Simulation summary

Compound, Space group, System, Functional, Remark, Workfunction [eV]
In5Al, No. 65, "(100) surface plane, film thickness 10.1 Å", BEEF-vdW, -, 3.95
Ca4IrCu, No. 15, "(001) surface plane, film thickness 10.6 Å", HISS, -, 2.75
Ti3Ir2Pt, -, "(101) film, film thickness ca. 11 Å, Miller indices {301} in the underlying tetragonal lattice, Co substitution at the outermost Ir positions", DFT (PBEsol), -, 4.29
Cu4Si, No. 87, "(110) surface plane, film thickness 7.9 Å", r2SCAN-L, -, 4.00
HfAsP, No. 129, "(100) surface plane, film thickness 14.3 Å", HISS, -, 4.44
Ti4Ru5Al, No. 123, "(101) surface plane, film thickness 11.9 Å", HSE06 hybrid DFT, -, 3.47
V3S4, No. 12, "(010) surface plane, film thickness 7.9 Å", DFT-LDA, not the ground state, 5.09
LaPdGeP, P4/nmm, "(100) surface, 6.2 Å film", DFT (PBEsol), -, 3.74